First-principles data

Calculations on TaNb₂BiO₁₀ [Amm2, orthorhombic] with r2SCAN meta-GGA yield a volume per atom of 17.6 Å³/atom.

With DFT (PBEsol), we obtain for monoclinic NaN₃ (under 6 GPa pressure) a static dielectric constant of 4.3. When NaN3 (R-3m) at ambient pressure is measured, the static permittivity is 6.4.